Calculated properties

Within OFR2, Nb2PtLi3 in Pmm2 (on the lattice of Nb2PtPd3) is found to have a DOS near EF (about ±0.2 eV) of 0.655 states/eV per atom.
Within LAK, ferroelectric LiTaO3 in R3c (+1.12% shear strain between [0001] and [11-20]) is found to have a calculated Eg (direct) of 4.551 eV. Experiment gives unstrained LiTaO3 (R3c) a smallest direct gap of 4.9 eV (298 K).